compound, symmetry, theory, theoretical density [g/cm3], mean nearest-neighbour distance [angstrom], lattice parameter a [angstrom], b [angstrom], unit-cell edge length c [angstrom], average distance from the Cd site to its 6 nearest neighbors [angstrom]
Cd4SeTe3, Cmmm, r²SCAN, 7.047, 2.961, 8.500, 11.99, 4.214, 2.995